At the PBEsol level, rhombohedral ZnHgTe₂ [R3m] shows a unit-cell edge length a of 4.448 Å and a lattice parameter c of 43.74 Å.